DFT results

TiN(001)/monoclinic HfO2(010)/TiN(001) capacitor, Hf atom (bonded to 5 O at 1.99 to 2.21 Å and 1 N at 2.17 Å; bonded to the added O; 2.2 Å into the monoclinic HfO2(010) from the electrode's outer plane) at interstitial O (2.1 Å into the monoclinic HfO2(010) from the electrode's outer plane) in a stack; r2SCAN ΔSCF (remark: atoms' shifts narrowly missed their lab check; one small model of the interface; the stack has a lower, rebuilt form; includes a wider rearrangement of the stack; atoms move off their sites; a final state screened by an electron from the metal, up to 1 eV under the poorly screened one; the oxide's binding energies are probably too high); Hf 4f chemical shift with respect to HfF4 vapour (solid's binding energy from the Fermi level, vapour's from the vacuum level): -8.82 eV
monoclinic HfO2(010) film with W(110) top and bottom electrodes and 5.6 × 10¹⁴ cm⁻² of extra oxygen, Hf atom (bonded to 6 O at 1.98 to 2.38 Å; 3.5 Å from the defect's centre; 3.0 Å into the monoclinic HfO2(010) from the electrode's outer plane) at Cl on O's site (2.1 Å into the monoclinic HfO2(010) from the electrode's outer plane) in a stack; PBEsol ΔSCF on r2SCAN geometries (remark: atoms' shifts narrowly missed their lab check; one small model of the interface; includes a wider rearrangement of the stack; atoms move off their sites; a final state screened by an electron from the metal, up to 1 eV under the poorly screened one; the oxide's binding energies are probably too high); Hf 4f chemical shift with respect to HfF4 vapour (solid's binding energy from the Fermi level, vapour's from the vacuum level): -8.57 eV